GGA-PBEsol run on titanium bismuth aluminum oxide TiBiAl2O6 (R3, no. 146), at the lattice parameters of TiBiFe2O6 finished: magnetic moment = 0.10 μB/atom
GGA-PBE run on Br3 Cl3 K2 Mo1 (R3m, no. 160), -2.25% axial strain along [0001] at fixed cross-section finished: magnetic moment = 0.22 μB/atom
r2SCAN meta-GGA run on LuRhCo intermetallic (Imma, no. 74) finished: magnetic moment = 0.54 μB/atom
r2SCAN meta-GGA run on Ge1 Na2 Ni1 O4 (Pc, no. 7) finished: magnetic moment = 0.25 μB/atom
GGA-PBE run on TmLa intermetallic (P-6m2, no. 187), strained +2.25% in shear between [1-100] and [11-20] finished: magnetic moment = 0.56 μB/atom
r2SCAN meta-GGA run on palladium nickel fluoride Pd2NiF6 (Cmce, no. 64) finished: magnetic moment = 0.22 μB/atom
DFT-LDA run on Fe5Pd4Pt intermetallic (P4/mmm, no. 123) finished: magnetic moment = 1.58 μB/atom
DFT-LDA run on ordered ReVS3.5Te0.5 (P3m1, no. 156) finished: magnetic moment = 0.00 μB/atom
GGA-PBEsol run on vanadium niobium tantalum selenide VNb2TaSe8 (Cmmm, no. 65) finished: magnetic moment = 0.13 μB/atom
GGA-PBE run on MoFeCuMg (P4mm) finished: magnetic moment = 0.59 μB/atom
DFT-LDA run on MnCoPdNi intermetallic (Pmm2, no. 25), (010) in-plane biaxial strain of +2% finished: magnetic moment = 1.49 μB/atom
r2SCAN+rVV10 run on PbGeMo2Te6 (R3) finished: magnetic moment = 0.42 μB/atom
r2SCAN meta-GGA run on cadmium iron titanium oxide CdFe2TiO6 (R3, no. 146) finished: magnetic moment = 0.00 μB/atom
DFT-LDA run on niobium tungsten vanadium oxide NbWV2O8 (Cmm2, no. 35), FM spin arrangement finished: magnetic moment = 0.17 μB/atom
GGA-PBE run on vanadium dioxide (I4/m, no. 87), antiferromagnetic order between adjacent (001) planes finished: magnetic moment = 0.00 μB/atom
GGA-PBE run on vanadium ditelluride, freestanding sheet, at the lattice parameters of TaTe2 finished: magnetic moment = 0.38 μB/atom